We ran HSE06-D3(BJ)//r2SCAN+rVV10 with a ωB97M-V cluster correction on the reaction SiH2(g) + Cl* → SiH2Cl* (insertion in a surface bond) at a surface Si atom that is rebonded to a step on Cl-covered Si(001)-2×1 with rebonded SB steps (4.73 nm² cell) (remark: not checked against measurements; a structure isn't fully relaxed) and found that its reactant adsorption energy (negative if bound) is -1.63 eV.
When the ligand transfer F* + In(CH3)3 → CH3* + InF(CH3)2, which hands CH3 to a top Si atom (originally bonded to 3 O and 1 F) on SiO2(101) (α-cristobalite) with 4.9 F nm⁻² (lateral cell area of 1.63 nm²) is calculated with RPBE//r2SCAN+rVV10 (remark: not checked against measurements), the reactant adsorption energy before reaction (negative means binding) is 0.27 eV, the reaction energy from the separated reactants to the separated products is 0.01 eV, the reaction energy from the separated reactants to the adsorbed products, before desorption is 0.09 eV and the energy to desorb the gaseous product is -0.07 eV.